* monoclinic ZrO$_2$, Y substitutional on Zr, charge 0, spin 1/2, about C1 symmetry, nucleus: O with 3 Zr at 2.05 to 2.16 Å, 2.7 Å from the atom with the most spin: HSE06 (remark: a lower, rearranged state exists) net p spin on the atom (in its PAW sphere) 0.022 electrons
* 6-atom Zn nucleus on an Ir(111) substrate, lowest-energy structure found, unreacted with the surface: RPBE (remark: the same calculation in r2SCAN+rVV10 missed its lab check; a larger cell may hold a lower, longer shape) energy to split into adsorbed clusters of 4 and 2 atoms 0.44 eV
* otherwise clean InN(10-10), reaction H2(g) + Cl* → H* + HCl(g) (exchange with a surface group; the molecule's H atom bonds to the surface group's Cl atom, and the rest of the molecule stays on the surface) at a surface In atom, a neighbouring N bears H, 1.61 nm² cell: RPBE//r2SCAN+rVV10 (remark: not checked against measurements; the saddle may be that of another motion) activation barrier (from the adsorbed state) 0.93 eV, transition-state energy (relative to the separated reactants) 1.04 eV, reverse barrier (from the adsorbed products) 0.05 eV, overall barrier (largest rise from any state to a later one, desorption included) 1.05 eV
* m-HfO$_2$, defect pair of a Si substitutional on Hf and a Si substitutional on Hf, lowest-energy configuration for each charge state: r2SCAN (remark: not checked against measurements) relaxation volume (charge +1, Fermi level at the valence band top) -2.1 Å³, relaxation volume (charge +1, Fermi level at the conduction band bottom) -1.2 Å³
* amorphous In-Ga-Zn-O (In:Ga:Zn = 4:1:1), H atom (neighbours In at 1.94 Å (which has 5 O), In at 2.01 Å (5 O); nearest O at 2.73 and 2.77 Å) at an O vacancy holding one H (charge +1; as H on metal; the missing O was bonded to 4 In; nearest metals In at 2.1 Å, In at 2.3 Å, In at 2.5 Å, In at 2.6 Å and Ga at 3.3 Å): r2SCAN (remark: such values missed their lab check, which had only other elements; a learned potential made the glass) quadrupole coupling C_Q of ²H -0.027 MHz, field-gradient asymmetry η 0.69
* vapor-phase exchange reaction [Ir(hfac)(CO)$_2$] + Al(CH$_3$)$_3$ → Ir(CH$_3$)(CO)$_2$ + [Al(hfac)(CH$_3$)$_2$], hfac: hexafluoroacetylacetonate: ωB97X-D3(BJ) Ir-O distance (reacting bond in the first reactant) 2.05 Å, Ir-O Mayer bond order (reacting bond in the first reactant) 0.88, Hirshfeld charge on the Ir in the first reactant 0.10 e, Al-C distance (reacting bond in the second reactant) 1.96 Å, Al-C Mayer bond order (reacting bond in the second reactant) 1.05, Hirshfeld charge on the Al in the second reactant 0.59 e
* amorphous HfO2 on amorphous In3GaZn2O8, O atom (bonded to 3 In at 2.17 to 2.42 Å and 1 Hf at 2.21 Å; 5.0 Å from the defect's centre; 1.1 Å into the amorphous In3GaZn2O8 from the interface) at an O vacancy (charge 0; 0.1 Å into the amorphous HfO2 from the interface) in a stack: PBEsol ΔSCF on HSE06 geometries (remark: atoms' shifts narrowly missed their lab check; one small model of the interface) core-level O 1s binding-energy shift (relative to the mean line inside the amorphous In3GaZn2O8 without the defect) 0.05 eV, initial-state part of the O 1s shift (relative to the mean line inside the amorphous In3GaZn2O8 without the defect) 0.31 eV, final-state (screening) part of the O 1s shift (relative to the mean line inside the amorphous In3GaZn2O8 without the defect) -0.26 eV
* α-cristobalite SiO2(101) with 4.9 single silanols per nm², band of the umbrella of CH3 bonded to Si (2 modes per cell) at the reacting site after the step O-H* + SiMe3(NC4H8) → O-SiMe2(NC4H8)* + CH4, 1.6 nm² cell: PBEsol (remark: such values missed their lab check in r2SCAN+rVV10; the product may have lower forms) harmonic wavenumber (intensity-weighted mean) 1222 cm-1
* InGaZnO4 (space group P2/m), W on In's site, Ga and Zn ordered in rows, charge +1, spin 1, on the In site with 6 O at a mean 2.19 Å, about C2h symmetry, nucleus: O with 1 Ga at 1.99 Å, 1 W at 2.12 Å and 2 In at 2.24 Å, 2.12 Å from the atom with the most spin, mean of 2 alike: r2SCAN on HSE06 geometries (remark: sensitive to the k-mesh) quadrupole coupling eQVzz/h of ¹⁷O 1.56 MHz, net spin on the atom (in its Voronoi cell) 0.061 electrons
* amorphous In-Ga-Zn-O (In:Ga:Zn = 2:3:1), O atom (bonded to 2 Ga and 1 Zn at 1.81 to 1.98 Å), defect-free quenched configuration #6: r2SCAN with semicore states (remark: such values missed their lab check; a learned potential made the glass) quadrupole coupling C_Q of ¹⁷O 4.58 MHz
* diamond cubic Si (space group Fd-3m), As on Si's site next to Pt on Si's site, net spin 1 μB at charge 0 and 2 μB at charge -1: HISS (remark: the spin is unsure; from an extrapolated curve; such barriers missed their lab check, and real ones can be far lower) classical capture barrier from the configuration-coordinate curves (hole capture at charge -1) 1.47 eV
* Ru$_2$Al$_3$ (space group I4/mmm), manganese impurity atoms dissolved, Δμ$_i$ ≤ 0 and vacancy E$_f$ ≥ 0 as the only bounds on the rich limits, no limits from other compounds: r2SCAN (remark: this method missed its lab check; this route is in doubt) equilibrium activation energy of diffusion by Ru vacancies, from its most stable site (Ru-rich) 6.99 eV, equilibrium activation energy of diffusion by Al vacancies, from its most stable site (Ru-rich) 2.91 eV, equilibrium activation energy of diffusion by Ru vacancies, from its most stable site (Al-rich) 3.95 eV, equilibrium activation energy of diffusion by Al vacancies, from its most stable site (Al-rich) 6.26 eV
* aqueous Al(OH)$_2$(H$_2$O)-PH$_2$ + HCl reaction (Al–P cleavage, AlP cluster model), explicit solvation by 3 further H2O, 1 mol/L etchant with its constituents already together, a pathway other than the lowest identified, initiated by coordination of the new group to the metal: PBE0-D3(BJ)/SMD//B3LYP-D4 (remark: this method missed its lab check; the metal has fewer neighbors than in many solids, so may react far more easily than its film; the metal may hold too few waters; ωB97M-V's barriers on metals are below measured ones) Gibbs energy barrier at 25 °C (largest rise from the reactants or any minimum reached first) 39.0 kJ/mol
* the reaction CH4* → CH3* + H* on Si-terminated MnP-type RhSi(011) (axes b < a < c) precovered with 8.8 CH3 per nm², 1.58 nm² cell: harmonic transition-state theory on r2SCAN+rVV10//rev-vdW-DF2 (remark: the same calculation in rev-vdW-DF2 missed its lab check on clean surfaces' barriers; the layer has a lower arrangement that the search missed; the barrier may be too high, as the path starts above the reactants' lowest state; counts from the reactant's rearranged layer; the top may be too high, as its layer is in a higher form than the reactant's; the search may have missed a lower arrangement of the layer; the barrier may be too low, as DFT didn't follow the whole path) log10 of the reaction probability per collision from the gas (300 °C, if the layer doesn't block it) -18.7
* amorphous In-Ga oxide (In:Ga = 2:1), In atom (bonded to 5 O; 3.87 Å from the defect) at an O vacancy holding two H (charge 0; as two H on metals; the missing O was bonded to 4 In; nearest metals In at 2.2 Å, In at 2.2 Å, In at 2.3 Å, In at 2.4 Å and Ga at 3.7 Å): HSE06 on r2SCAN geometries (remark: such values missed their lab check, which had only other elements; a learned potential made the glass) quadrupole coupling C_Q of ¹¹⁵In -146 MHz
* gas-phase conversion of GaFI$_2$ to GaI$_3$ via protonolysis by HI with release of HF: PW6B95-D3(BJ)//ωB97X-D3(BJ) reaction enthalpy at 298 K -44.6 kJ/mol
* extra F atom at an interstitial site near the amorphous Al$_2$O$_3$/amorphous InGaZn$_4$O$_7$ interface, d = 5.3 Å from interface 1 into a-Al$_2$O$_3$, bonding: 2 Al (q = +1), 1 Al (q = -1): HSE06 (remark: one site in one model) net spin moment (charge state 0) 1 μB, length of the F atom's shortest bond, to Al (charge state 0) 1.797 Å, intrinsic atomic orbital (IAO) charge of the F atom (charge state 0) -0.48 e, largest Hirshfeld spin of one atom, on O (charge state 0) 0.72 μB
* Pt(PF$_3$)/PtSi(011) (b < a < c setting, Si-terminated) with 12.7 Pt/nm² preadsorbed, slab cell with a surface area of 1.58 nm²: r2SCAN+rVV10//rev-vdW-DF2 (remark: the same calculation in rev-vdW-DF2 missed its lab check on clean surfaces; the surface itself rearranges; the layer rearranges into a lower form than its reference; an adsorbed state may be short-lived; the layer is metastable) formation energy (against Pt(s), HF(g), PH3(g) and H2(g)) -3.27 eV, change in adsorption energy from the clean surface (positive if weaker) -0.06 eV
* the reaction Al(MeCp)I* → Al(MeCp)* + I* on Al-terminated D023-ZrAl3(110): RPBE//rev-vdW-DF2 (remark: no saddle was found on the path) energy of the proposed path's top above the adsorbed reactant 0.00 eV
* a 5-atom Nb cluster on TiN(111), with a full layer of NH in the places of the next N, lowest flat-lying form: r2SCAN+rVV10 (remark: an idealized termination; the flat form isn't level) shortest Nb-Nb distance within the cluster 2.34 Å, shortest distance to a surface N atom 1.98 Å, net Bader charge on the cluster 3.47 e, net Hirshfeld spin moment on the cluster 0.6 μB, adhesion energy against the free cluster frozen in this shape (positive if bound) 8.72 eV
* hexagonal La$_2$O$_3$ (space group P$\bar{3}$m1), defect pair of a Sr substitutional on La and a Si substitutional on La, charge state 0, C1 symmetry, close to Cs: PBEsol at r2SCAN's lattice mean distance from Si to 4 O neighbours (for the defect's Si) 1.667 Å
* non-crystalline Ga-Zn oxide of metal composition Ga:Zn = 2:1, O atom (bonded to 3 Ga; 3.65 Å from the defect) at interstitial H (charge -1; as a hydroxyl; nearest metals Ga at 2.4 Å, Zn at 2.6 Å, Zn at 2.7 Å, Zn at 3.1 Å and Ga at 3.2 Å): r2SCAN (remark: such values missed their lab check; a learned potential made the glass; metals trap two of the electrons) quadrupole coupling C_Q of ¹⁷O 4.88 MHz, field-gradient asymmetry η 0.46
* ferroelectric LiNbO$_3$ (space group R3c), Sr substitutional on Nb, each chemical potential set to the energy per atom of the pure element: rev-vdW-DF2 with HSE06 band edges (remark: not converged with the cell's size; not checked against measurements) formation energy with Fermi level in mid gap 4.95 eV, most stable charge with Fermi level in mid gap -3 e
* β-Si3N4(0001) with 6.0 NH2 and 6.0 NH per nm², band of the N-H stretch of hydrogen-bonded NH2 bonded to Hf and Si (the lower in wavenumber of 2 such; one mode per cell) at the reacting site before the step N-HfCl2(NH2)* + NH3 → N-HfCl(NH2)2* + HCl (earlier: HfCl4 binds at N-H and loses Cl as HCl, then NH3 replaces the grafted group's Cl with NH2, releasing HCl), 1.5 nm² cell: rev-vdW-DF2 mean length of the stretching bonds 1.045 Å